Simulation summary

Calculations on Mg on Ir's site in amorphous Ir45Ta55 (mean over sites) with DFT-r2SCAN (remark: this method missed its lab check; a learned potential made the glass; only 1 site gave a value; sites were chosen for an easy hop of the host's atom) yield an activation energy offset from iridium self-diffusion by vacancy hopping (migration energy difference minus vacancy binding energy) of 0.05 eV.